Simulation summary

orthorhombic CaLa3Au2(010) in Pmc21, No. 26, outermost layer Ca, subsurface Au
functional: r²SCAN
work function: 2.59 eV

L10 MnGa(100) in P4/mmm, No. 123, outermost layer a half-occupied layer of Mn, subsurface Ga
functional: r²SCAN
work function: 3.99 eV